Computed values

A neutral cobalt monovacancy (site 1 of 2) in monoclinic FeCoNiB₃ in Pm (supercell of 48 atoms) was studied in r2SCAN (remark: doubtful), where its density of states N(E) averaged over approximately E_F ± 0.4 eV equals 0.408 states/eV per atom, its spin polarisation near the Fermi level equals -5.47 %, its net magnetic moment of the simulation cell (spin only) equals 10.17 μ_B and its largest atomic spin magnetic moment equals 1.871 μ_B. Within HSE06, an antimony substitutional on germanium (4-fold site) in orthorhombic germanium monosulfide in Amm2 (1 of 12 replaced) is found to have a density of states N(E) averaged over approximately E_F ± 0.4 eV of 0.131 states/eV per atom.